First-principles data

Within HSE06, tetragonal MoSn2O6 (P42/mnm, No. 136) is found to have a calculated E_gap of 1.59 eV.

Within HSE12s, the (0001) surface of Y2Pd6B (R-3m) (4.6 Å film) (remark: doubtful: it includes the strain energy of another functional's geometry) is found to have a surface energy per unit area of 1.22 J/m2.